First-principles data

With HSE06, we obtain for BaSrAsI [R3m, No. 160] (+1.6% isotropic strain within the (11-20) plane) an atomic volume of 40.1 Å³ per atom. Calculations on MgZn2WN4 [I-42m, No. 121] with PET-MAD-S 1.6 (machine-learned potential) yield a lowest ω_opt(Γ) (< 0 if imaginary) of 169.7 cm^-1, an average κ_L at 300 K of 44.15 W m-1 K-1, a phonon thermal conductivity κ_ph in the plane normal to c at 300 K of 43.11 W m-1 K-1, a lattice thermal conductivity κ_L along c at 300 K of 46.23 W m-1 K-1 and an average κ_L at 300 K (isotopically pure) of 46.37 W m-1 K-1. Calculations on ordered HfPtZn0.5Hg0.5 [P-1, No. 2] with LDA yield a DOS near E_F (about ±0.4 eV) of 0.432 states/eV per atom. Calculations on cuprite Cu2O (-1.5% isotropic strain within the (111) plane) with PBEsol yield a lowest ω_opt(Γ) (< 0 if imaginary) of 56.09 cm^-1. With MACE-MPA-0 (machine-learned potential), we obtain for CaBi2HfO6 [R3, No. 146] (-1.2% isotropic strain within the (0001) plane) a strain-induced change in total energy of 3.147 meV/atom and a direction-averaged in-plane stress σ_ip (positive for tension) of -2.766 GPa. With PET-OMat-S (machine-learned potential), we obtain for ordered Hg0.4Zn0.6S0.4Te0.6 [R3m, No. 160] (+1% isotropic strain within the (10-10) plane) a strain-induced change in total energy of 1.237 meV/atom and a direction-averaged in-plane stress σ_ip (positive for tension) of 0.726 GPa. Calculations on RuPb2 [I4/mcm, No. 140] (P = 1.5 GPa) with r²SCAN yield a ΔV/V of -1.415 %. With r2SCAN+rVV10, we obtain for Pb2MnO2Cl2 [I4/mmm] a theoretical density of 7.197 g/cm^3, a mean nearest-neighbor separation of 2.417 Å, an a-axis lattice constant of 4.136 Å, a lattice constant c of 15.44 Å and a ⟨d_NN⟩ (Pb site, 4-fold coordination) of 2.643 Å. With r²SCAN, we obtain for Nb4Co3Ir [I4/mmm, No. 139] (-1.5% strain applied along the [110] axis) a mean ε_trans of 0.671 %. Calculations on BaPbSnO4 [Cmcm, No. 63] with PBEsol (remark: doubtful) yield a harmonic average of the effective mass of holes over crystal directions of 1.389 m_0. Calculations on Ir2Cd3 [P-3m1] with PET-OMat-S (machine-learned potential) yield a formation energy from the elements of 0.23 eV/atom. With r²SCAN, we obtain for ordered Ga0.5Al0.5Sb [Pmn21, No. 31] a theoretical density of 4.845 g/cm^3, a mean nearest-neighbor separation of 2.659 Å, an a-axis lattice constant of 4.339 Å, a unit-cell parameter b of 7.513 Å, a lattice constant c of 7.154 Å and a ⟨d_NN⟩ (Sb site, 4-fold coordination) of 2.665 Å. With rVV10, we obtain for Au3Ga3SSe5 [Cm, No. 8] (with the lattice vectors of In3Ga3SSe5) a calculated band gap of 0.00 eV. With PBEsol, we obtain for Ba2LuPO6 [Fm-3m, No. 225] (with the lattice vectors of Ba2LuSbO6) a calculated band gap of 2.74 eV. With MACE-MPA-0 (machine-learned potential), we obtain for ScZrRuRh [F-43m, No. 216] (remark: without LO-TO splitting) a highest optical phonon frequency at Γ of 233 cm^-1. With r²SCAN, we obtain for TlSiO3 [P-31m] (remark: doubtful: the gap is so narrow that the bands may be crossed or inverted) a calculated smallest valence-to-conduction band gap at the same k-point of 0.513 eV. Calculations on LiIrBi2O6 [R3, No. 146] (-3.6% isotropic strain within the (11-20) plane) with PBEsol (remark: without LO-TO splitting) yield a highest optical phonon frequency at Γ of 648 cm^-1. With PET-OMAD-S (machine-learned potential), we obtain for CsLi2TeCl [I4mm, No. 107] (remark: without LO-TO splitting) a highest optical phonon frequency at Γ of 379 cm^-1. With PBEsol, we obtain for Cs2PdSe2 [Immm, No. 71] a harmonic average of the effective mass of holes over crystal directions of 1.014 m_0, a Hill shear modulus of 11.04 GPa, a VRH Young's modulus of 29.38 GPa, a ν_VRH of 0.331 and a longitudinal wave speed c_L in a polycrystal of 2.778 km/s. With rVV10, we obtain for As4S5 [P21, No. 4] (with the lattice vectors of P4S5) a calculated smallest valence-to-conduction band gap at the same k-point of 1.433 eV. With r2SCAN+D3(BJ), we obtain for TiTeHBr [R3m, No. 160] a harmonic average of the effective mass of holes over crystal directions of 0.949 m_0. Calculations on Mg4IrPtSi2 [P-6m2] with r2SCAN+SOC yield a calculated band gap of 0.00 eV. Calculations on MoV4 [I4/m, No. 87] with PBEsol+DMFT yield a maximum dynamically screened moment of a d shell in the paramagnetic state of 0.269 μB, a highest instantaneous on-site magnetic moment of the d electrons of 1.899 μB and a quasiparticle mass enhancement factor m*/m_b of 1.292. Calculations on V5Ru3 [Cmmm, No. 65] with HSE12 yield an atomic volume of 12.9 Å³ per atom. Calculations on ZnSbP [I212121] with r2SCAN+SOC yield a formation energy from the elements of -0.07 eV/atom. Calculations on Ba2Mg2Sb2O [P63/mmc, No. 194] with r²SCAN yield an a-axis lattice constant of 4.790 Å, a lattice constant c of 20.21 Å, a theoretical density of 4.820 g/cm^3 and a mean nearest-neighbor separation of 2.571 Å. Calculations on HfNbSn2S4Se4 [P-1, No. 2] with MS-B86bl (remark: doubtful: it includes the strain energy of another functional's geometry) yield a formation energy from the elements of -0.64 eV/atom. Calculations on ordered ZnSiP0.5As1.5 [C2, No. 5] (+2% isotropic strain within the (001) plane) with PBEsol (remark: doubtful) yield a static relative permittivity of 14.4. With HSE06, we obtain for ordered PbSi0.5Ge1.5 [Cm, No. 8] (P = 4 GPa) a calculated band gap of 0.00 eV. With r²SCAN, we obtain for AuInTeSe [P1, No. 1] an atomic volume of 29.9 Å³ per atom. Calculations on TiSSe [P3m1, No. 156] with rVV10 yield an atomic volume of 21.0 Å³ per atom. Calculations on Cu2SiO4 [I-42d, No. 122] (+1.6% biaxial strain in (001), no Poisson relaxation) with PET-OMat-S (machine-learned potential) yield a lowest ω_opt(Γ) (< 0 if imaginary) of 65.34 cm^-1.